At the r2SCAN, averaged at 300 K level, Zn2GeO4 in P4122 shows an average effective mass of holes of 2.19 m₀.

According to r2SCAN+D4, averaged at 300 K, Hg2AsCl in Pmma has an average effective mass of holes of 0.33 m₀.

At the a calculation of effective masses (r2SCAN on HSE06's structure, without spin-orbit coupling) level, Sr3PbSe2S2 in I4/mmm shows an average effective mass of holes of 0.25 m₀, a DOS effective mass of electrons m_de of 0.57 m₀, a minimum directional electron effective mass of 0.16 m₀, an electron effective mass in the heaviest direction of 2.34 m₀, an energy of the next band above the CBM at the same k-point, relative to the CBM of 0.23 eV and a m*_DOS,h of 0.96 m₀.

At the a calculation of effective masses (r2SCAN on HSE06's structure, without spin-orbit coupling) level, CaB3C2N in Amm2 shows an average effective mass of holes of 0.40 m₀, a DOS effective mass of electrons m_de of 0.62 m₀, a minimum directional electron effective mass of 0.35 m₀, an electron effective mass in the heaviest direction of 0.86 m₀, an energy of the next band above the CBM at the same k-point, relative to the CBM of 1.02 eV and a m*_DOS,h of 0.73 m₀.

At the a calculation of effective masses (r2SCAN on HSE06's structure, without spin-orbit coupling) level, InAlO3 in P63/mmc shows an average effective mass of holes of 2.01 m₀, a DOS effective mass of electrons m_de of 0.30 m₀, a minimum directional electron effective mass of 0.30 m₀, an electron effective mass in the heaviest direction of 0.31 m₀, an energy of the next band above the CBM at the same k-point, relative to the CBM of 1.77 eV and a m*_DOS,h of 6.20 m₀.

According to a calculation of effective masses (r2SCAN on HSE06+D3's structure, without spin-orbit coupling), AlGeSe in P2/m has an average effective mass of holes of 0.28 m₀, a DOS effective mass of electrons m_de of 0.66 m₀, a minimum directional electron effective mass of 0.29 m₀, an electron effective mass in the heaviest direction of 1.52 m₀, an energy of the next band above the CBM at the same k-point, relative to the CBM of 0.63 eV and a m*_DOS,h of 0.85 m₀.

At the r2SCAN, averaged at 300 K level, tetragonal SiS2 in I-42d shows an average effective mass of holes of 1.39 m₀.

According to a calculation of effective masses (r2SCAN on HSE06's structure, without spin-orbit coupling), MgZn2O3 in Cmc21 has an average effective mass of holes of 2.94 m₀, a DOS effective mass of electrons m_de of 0.28 m₀, a minimum directional electron effective mass of 0.28 m₀, an electron effective mass in the heaviest direction of 0.29 m₀, an energy of the next band above the CBM at the same k-point, relative to the CBM of 4.56 eV and a m*_DOS,h of 3.89 m₀.